ZrCuAl2 (P4/nmm) / PET-OMat-S (machine-learned potential) / bulk modulus 97 GPa
hexagonal diamond Sn (P63/mmc) / DFT-PBEsol / density of states within about 0.2 eV of the Fermi level 0.053 states/eV per atom